Simulation summary

SiO2 (amorphous, dried, strained and exposed Si sites, 1.4 free OH/nm²), those unreacted O-H bonds that were held in place (1 per cell) around the step O-H* + HfCl4 → O-HfCl3* + HCl, 1.5 nm² surface cell by finite-field PBEsol (remark: not checked against measurements; one small patch, and a learned potential made the glass; the product may have lower forms; each bond is taken as a local mode) → total IR int. of their str. modes (after step, out-of-plane E-field) 0.0 km/mol